Simulation summary

Cu replacing Mg in magnesium oxide (charge 0, spin 1/2, about D4h symmetry) was studied in r2SCAN on HSE06 geometries, where its N↑ − N↓ summed over all Cu atoms equals 0.69 electrons, its N↑ − N↓ summed over all Mg atoms equals 0.01 electrons and its N↑ − N↓ summed over all O atoms equals 0.31 electrons. Within DD-PBE0 on HSE06 geometries, Lu on Hf's site next to interstitial Cu in monoclinic HfO2 (P21/c) (charge +1, spin 1/2, about C1 symmetry) is found to have a N↑ − N↓ summed over all Cu atoms of 0.62 electrons, a N↑ − N↓ summed over all Hf atoms of -0.01 electrons, a N↑ − N↓ summed over all Lu atoms of 0.00 electrons and a N↑ − N↓ summed over all O atoms of 0.39 electrons.